Compound & Case & Method & Remark & Energy of the molecule beside the bond before it reacts (relative to the free gas and the empty glass) [eV] \\
\hline
non-crystalline SiBCN with 8 atom % H (represented by Si₂₈B₂₄N₅₄C₈H₁₀) & reaction B-N + CH3OH → B-OCH3 + H-N of one molecule with one B-N bond, attack on B bonded to 2 N and 1 C at one representative 1.51 Å bond, displacing N bonded to 1 B and 2 Si at 124° and 140° to the breaking bond & r2SCAN on r2SCAN+rVV10 geometries & not checked against measurements; the glass is a bond-switching model; this glass's gap and easiest reactions may be those of defects & -0.26 \\
Zn₂SiO₄ (amorphous) & reaction Zn-O + H2 → Zn-H + H-O of one molecule with one Zn-O bond, single representative site, r(Zn–O) = 1.94 Å, 4 O on the attacked Zn, 1 Si + 2 Zn on the leaving O, angles to the bond 101°/134° & r2SCAN on r2SCAN+rVV10 geometries & not checked against measurements; a learned potential made the glass; the search is unsure in glasses with a metal & 0.52 \\
Al₂SiO₅ (amorphous) & reaction Si-O + HCl → Si-Cl + H-O of one molecule with one Si-O bond, for cleavage of an individual 1.57 Å Si–O bond chosen for a low-lying transition state, target Si bearing 4 O, departing O shared by 1 Si and 1 Al, bridging angle 134° & rev-vdW-DF2 on r2SCAN+rVV10 geometries & not checked against measurements; a learned potential made the glass; other bonds change too; the search is unsure in glasses with a metal; includes a lasting rearrangement of the glass & 0.48 \\
borosilicate glass with four B to 15 Si (modelled as Si30B8O72) & reaction B-O + HCl → B-Cl + H-O of one molecule with one B-O bond, at one 1.37 Å bond picked for a low product, with the attacked B bonded to 3 O, and the leaving O to 2 B at an angle of 130° to the bond & rev-vdW-DF2 on r2SCAN+rVV10 geometries & not checked against measurements; the glass is a bond-switching model & -0.44 \\
GeS₂ (amorphous) & reaction S-S + HBr → S-Br + H-S of one molecule with one S-S bond, at one 2.06 Å bond picked for a low product, with the attacked S bonded to 1 S and 1 Ge, and the leaving S to 1 S and 1 Ge at an angle of 114° to the bond & r2SCAN+rVV10 & not checked against measurements; a learned potential made the glass & -0.50 \\
GeSe (amorphous) & reaction Ge-Se + CH3OH → Ge-OCH3 + H-Se of one molecule with one Ge-Se bond, single 2.36 Å bond picked for low TS energy, attacked Ge 4-fold coordinated by Se, leaving Se 2-fold coordinated by Ge, bond angle at that Se 97° & PBE0-D3(BJ) on r2SCAN+rVV10 geometries & not checked against measurements; a learned potential made the glass & -0.78 \\
non-crystalline SiOCN with 11 atom % H (represented by Si₄₀O₄₀N₁₈C₁₀H₁₄) & reaction Si-N + H2S → Si-SH + H-N of one molecule with one Si-N bond, at one 1.74 Å bond picked for a low transition state, with the attacked Si bonded to 1 O, 1 N and 2 C, and the leaving N to 1 H and 2 Si at angles of 113° and 121° to the bond & r2SCAN on r2SCAN+rVV10 geometries & not checked against measurements; the glass is a bond-switching model & -0.10 \\
Si₄O₅N₂ (amorphous) & reaction Si-N + HBr → Si-Br + H-N of one molecule with one Si-N bond, single 1.62 Å bond picked for low TS energy, attacked Si 4-fold coordinated by N, leaving N 2-fold coordinated by Si, bond angle at that N 142° & rev-vdW-DF2 on r2SCAN+rVV10 geometries & not checked against measurements; a learned potential made the glass & -0.39 \\
WO₃ (amorphous) & reaction W-O + HF → W-F + H-O of one molecule with one W-O bond, attack at the W of one WO6 unit, 1.94 Å bond taken as typical, leaving O shared by 2 W with a bridging angle of 121° & PBE0-D3(BJ) on r2SCAN+rVV10 geometries & not checked against measurements; a learned potential made the glass; its cells are open ones, with large voids; the search is unsure in glasses with a metal & -0.29 \\
amorphous Si₄₀C₄₄H₆₀ (SiC:H, [H] = 42 at.%) & reaction Si-C + HCl → Si-Cl + H-C of one molecule with one Si-C bond, at a representative 1.92 Å Si–C bond, with the attacked Si coordinated by 4 C, and the leaving C by 2 H and 2 Si at 103°, 109° and 120° to that bond & r2SCAN+rVV10 & not checked against measurements; the glass is a bond-switching model & 2.38 \\
HfSiO₄ (amorphous) & reaction Si-O + CH3OH → Si-OCH3 + H-O of one molecule with one Si-O bond, one scissile bond (1.62 Å, chosen for a low TS), attacked Si center bound to 4 O, leaving-group O to 1 Si and 2 Hf at 93° and 171° to the scissile bond & rev-vdW-DF2 on r2SCAN+rVV10 geometries & not checked against measurements; a learned potential made the glass; other bonds change too; the search is unsure in glasses with a metal & -0.36 \\
La₂Si₂O₇ (amorphous) & reaction La-O + NH3 → La-NH2 + H-O of one molecule with one La-O bond, single representative site, r(La–O) = 2.43 Å, 8 O on the attacked La, 1 Si + 2 La on the leaving O, angles to the bond 108°/157° & rev-vdW-DF2 on r2SCAN+rVV10 geometries & not checked against measurements; a learned potential made the glass; other bonds change too; the search is unsure in glasses with a metal; includes a lasting rearrangement of the glass & 0.97 \\